Calculated properties

At the r2SCAN level, the (100) face of orthorhombic ZnLa₂O₄ [Cmce] shows a VBM depth below vacuum of 4.85 eV. According to r2SCAN, the (001) face of orthorhombic Ga₂CdO₄ [Pnma] has a VBM depth below vacuum of 6.49 eV. According to r2SCAN, the (100) face of tetragonal Cu₂CaO₂ [I4₁/amd] has a VBM depth below vacuum of 3.97 eV. According to r2SCAN, the (110) surface of La3GaO6 [Cmc21] has a VBM depth below vacuum of 4.96 eV. According to r2SCAN, the (0001) face of ilmenite-type NbLiO₃ has a VBM depth below vacuum of 7.01 eV. According to r2SCAN, the (010) face of orthorhombic Ga₂SrSi₂O₈ [Pnma] has a VBM depth below vacuum of 7.24 eV. At the r2SCAN level, the (11-2) surface of La2Ti2SiO9 [C2/m] shows a VBM depth below vacuum of 6.42 eV.